Within revPBE, the (11-20) surface plane of PdInSn intermetallic [P3m1] (6.8 Å film) is found to have a work function φ of 4.10 eV. The (001) surface plane of BiSeCl (bismuth selenide chloride) [Pnma] (7.5 Å film) was studied in PET-OMat-S (machine-learned potential), where its surface energy σ equals 0.07 J/m2. A two-dimensional crystal of In4Se3S was studied in DFT (PBEsol) (remark: doubtful), where its IP equals 6.06 eV. The (100) surface plane of palladium nickel germanide PdNiGe [Pmn2_1] (3.9 Å film) was studied in DFT (PBE), where its work function φ equals 4.60 eV. TiGeSi2N4O2 [P1] was studied in DFT (PBE), where its average volume per atom equals 13.8 A^3/atom. A two-dimensional crystal of rhombohedral antimony(III) iodide [R-3] (2 layers) was studied in r2SCAN meta-GGA, where its electron affinity χ equals 3.87 eV. The (11-20) surface plane of WMo2 intermetallic [P-3m1] (6.7 Å film) was studied in PET-OMAD-S (machine-learned potential), where its surface energy σ equals 3.23 J/m2. Ag incorporated on the Pd sublattice (Ag_Pd) in iron palladium silicide FePdSi4 [R-3m] (1 in 4) was studied in DFT-LDA, where its average DOS within approximately ±0.4 eV of the Fermi level equals 0.352 states/eV per atom.